DFT results

Crystal & Symmetry & Case & Functional & Remark & Result \\
\hline
Fm-3m CeO2(111) on P63/m Si3N4(0001) & - & - & r²SCAN+rVV10 & - & interface separation energy 3.02 J/m^2; shortest interfacial contact distance 1.66 Å; interfacial dipole energy -1.53 eV \\
tetragonal CoFe4MnRh2 & P4mm, tetragonal & compare: elements & PBEsol & - & GGA-PBEsol bandgap Eg 0.00 eV \\
R-3m KNdTe2(10-14) on R-3m KErTe2(10-14) & - & - & r²SCAN+rVV10 with HSE06 band edges & 4f levels left out & hole barrier from KNdTe2 into KErTe2 -0.217 eV; electron barrier from KErTe2 into KNdTe2 -0.274 eV \\
Fm-3m KF(100) on R-3m Sr3P2O8(01-15), fit 2 & - & - & r²SCAN+rVV10 & - & interface separation energy 0.517 J/m^2; shortest interfacial contact distance 2.41 Å; interfacial dipole energy -1.85 eV \\
HfSiO4(100) (zircon structure)/Cr(110) interface & - & - & r²SCAN+rVV10 with HSE06 band edges & - & electron injection barrier 2.41 eV \\
Pbcn Mo2C(101) on F-43m BAs(111)A, fit 3 & - & - & r²SCAN+rVV10 & - & shortest interfacial contact distance 1.65 Å; interfacial dipole energy -0.0953 eV \\
Fm-3m CaO(100) on Immm Sr2PdO3(001) & - & - & r²SCAN+rVV10 & - & interface separation energy 1.21 J/m^2; shortest interfacial contact distance 2.32 Å; interfacial dipole energy 0.563 eV \\
Nb3Pt(110)/CdF2(110) contact, coincidence cell 2 & - & - & r²SCAN+rVV10 with HSE06 band edges & this method failed a lab check: a barrier's change between two metals on one substrate & electron injection barrier -0.0718 eV; hole injection barrier 5.30 eV \\
HfRu(110) on top of SnO2(100) & - & - & r²SCAN+rVV10 & - & shortest interfacial contact distance 2.06 Å; interfacial dipole energy -1.46 eV \\
P63/mmc Pt2B(0001) on F-43m AlSb(111)B & - & - & r²SCAN+rVV10 & this method failed a lab check: work of separation & interface separation energy 2.66 J/m^2 \\
interface of NaSbO3 with AgTaO3, pseudomorphic on SrHf0.25Ti0.75O3(001) & - & - & a dielectric-dependent hybrid + SOC & this method failed a lab check: barrier for electrons & electron barrier from NaSbO3 into AgTaO3 1.49 eV \\
In0.75Ga0.25As/In0.1875Al0.75Ga0.0625As0.625Sb0.375 on InP(001) & - & - & HSE06 + SOC & - & electron barrier from In0.75Ga0.25As into In0.1875Al0.75Ga0.0625As0.625Sb0.375 1.11 eV; hole barrier from In0.75Ga0.25As into In0.1875Al0.75Ga0.0625As0.625Sb0.375 0.00527 eV; computed band gap Eg of In0.75Ga0.25As 0.448 eV; computed band gap Eg of In0.1875Al0.75Ga0.0625As0.625Sb0.375 1.57 eV \\
HgCdTe2(100) [zincblende (110)] on an IrP3(110) substrate & - & - & r²SCAN+rVV10 with HSE06 band edges & - & hole barrier from HgCdTe2 into IrP3 -0.995 eV; electron barrier from IrP3 into HgCdTe2 -1.26 eV \\
CsF(110) on top of Zn2SnO4(010) [spinel (110)], coincidence cell 2 & - & - & r²SCAN+rVV10 & - & interface separation energy 1.15 J/m^2; shortest interfacial contact distance 2.07 Å; interfacial dipole energy -2.41 eV \\
AgPt–a-Al2O3 interface & - & - & r²SCAN with HSE06 band edges & a learned potential made the glass; doubtful & hole injection barrier 4.01 eV \\
P6/mmm LaZn5(10-10) on Fm-3m MgO(100) & - & - & r²SCAN+rVV10 with HSE06 band edges & this method failed a lab check: a barrier's change between two metals on one substrate & electron injection barrier 2.81 eV; hole injection barrier 3.88 eV \\
In(110)/Sr2Nb2O7(010) contact & - & - & r²SCAN+rVV10 with HSE06 band edges & this method failed a lab check: a barrier's change between two metals on one substrate & electron injection barrier 0.104 eV; hole injection barrier 3.95 eV \\
CdSe/Zn0.3125Mg0.6875Te on ZnTe(110) & - & - & HSE06 + SOC & - & electron barrier from CdSe into Zn0.3125Mg0.6875Te 1.55 eV; hole barrier from CdSe into Zn0.3125Mg0.6875Te -0.474 eV; computed band gap Eg of CdSe 1.38 eV; computed band gap Eg of Zn0.3125Mg0.6875Te 2.46 eV \\
NaBr(100) on a Ba2ZrO4(001) substrate & - & - & r²SCAN+rVV10 with HSE06 band edges & - & hole barrier from NaBr into Ba2ZrO4 -0.122 eV; electron barrier from Ba2ZrO4 into NaBr 0.606 eV \\
La2Hf2O7(110) on top of AlP(110) & - & - & r²SCAN+rVV10 & - & interface separation energy 1.18 J/m^2; shortest interfacial contact distance 1.78 Å; interfacial dipole energy -1.77 eV \\
MgIn2F4 & P42/mbc & carriers: holes & HSE06 with spin-orbit coupling where it matters, averaged at 300 K & - & ⟨mh*⟩ (HSE06) 1.34 mₑ \\
TiN(100) on top of NdOCl(001) & - & - & r²SCAN+rVV10 & - & shortest interfacial contact distance 3.07 Å; interfacial dipole energy -0.0200 eV \\
TaS2(0001) on top of V3B4(001) & - & - & r²SCAN+rVV10 & - & interface separation energy 2.94 J/m^2; shortest interfacial contact distance 2.29 Å; work function difference (TaS2 minus V3B4) 2.14 eV \\
Fm-3m Mg2Si(110) on Pbam Bi2Al4O9(010) & - & - & r²SCAN+rVV10 with HSE06 band edges & - & hole barrier from Mg2Si into Bi2Al4O9 3.24 eV; electron barrier from Bi2Al4O9 into Mg2Si -0.0782 eV \\